crystal, symmetry, case, functional, remark, (0/−) defect level above the top of the valence band [eV]
α-As2Te3, C2/m, "Ru on As's site, on the 4i site with 6 Te neighbours at a mean 2.87 Å", G₀W₀@r2SCAN + r2SCAN+rVV10 relaxation energies, "spin-orbit coupling matters here, and is left out; less sure for a partly filled d or f shell; not converged with the cell's size; not checked against measurements", 0.32